{"formula": "Br atom transfer from adsorbed SiBr3 to the Si-terminated TaSi2(10-12) surface, leaving SiBr2*", "xc": "rev-vdW-DF2", "length of the breaking Br-Si bond in the transition state [Å]": 3.13, "magnitude of the imaginary vibrational wavenumber at the saddle point, slab kept rigid [1/cm]": 49, "net Bader charge on the adsorbate in the activated complex [e]": -0.65, "change in forward activation energy on including zero-point energy [eV]": -0.01}
{"formula": "Br atom transfer from adsorbed SiBr2I to the Si-terminated Mo5Si3(110) surface, leaving SiBrI*", "xc": "rev-vdW-DF2", "remark": "the saddle has no imaginary mode on a rigid slab", "length of the breaking Br-Si bond in the transition state [Å]": 2.42, "net Bader charge on the adsorbate in the activated complex [e]": -0.38, "change in forward activation energy on including zero-point energy [eV]": 0.01}
{"formula": "the reaction SiBrI2* → SiI2* + Br* on Si-terminated C49-TiSi2(021) (axes a < c < b)", "xc": "rev-vdW-DF2", "remark": "the barrier may be far too high, as the path may not begin at the reactant's lowest pose; an earlier saddle may be higher", "length of the breaking Br-Si bond in the transition state [Å]": 2.90, "magnitude of the imaginary vibrational wavenumber at the saddle point, slab kept rigid [1/cm]": 10, "net Bader charge on the adsorbate in the activated complex [e]": -0.63, "change in forward activation energy on including zero-point energy [eV]": -0.01}
{"formula": "dissociation of SiBr2* into SiBr* and Br* on Si-terminated hexagonal MoSi2(10-11)", "xc": "rev-vdW-DF2", "length of the breaking Br-Si bond in the transition state [Å]": 2.45, "magnitude of the imaginary vibrational wavenumber at the saddle point, slab kept rigid [1/cm]": 13, "net Bader charge on the adsorbate in the activated complex [e]": -0.36, "change in forward activation energy on including zero-point energy [eV]": -0.01}